Calculated properties

With r2SCAN meta-GGA, we obtain for Nb3PdO8 (Cm) a density ρ of 4.666 g/cm3, an average nearest-neighbor distance ⟨dNN⟩ of 1.877 Å, a unit-cell parameter a of 12.74 Å, a lattice constant b of 3.808 Å, a lattice parameter c of 7.579 Å and a lattice angle β of the conventional cell of 96.89 °.